Computed values

| formula | space group | case | method | remark | solution energy without ZPE correction [eV] | zero-point-corrected dissolution energy (zero-point term from r²SCAN) [eV] |
|---|---|---|---|---|---|---|
| HfN (hafnium nitride) | #225 | phosphorus trapped by the nitrogen vacancy, P neighboring 6 Hf, incl. N vacancy formation, μ_P from P2(g), μ_N from pure N | r²SCAN+rVV10 on rescaled r²SCAN geometries | not checked against measurements | 2.74 | 2.81 |